First-principles data

Q: What does DFT-r2SCAN give for a single zirconium impurity atom in β-tantalum metal (space group P4_2/mnm, No. 136)?
A: The heat of solution of zirconium on the tantalum sublattice is 0.28 eV, the Ta-site substitutional solution enthalpy of Zr at solute saturation is 0.28 eV and the ΔV per Zr-for-Ta substitution is 3.9 Å³.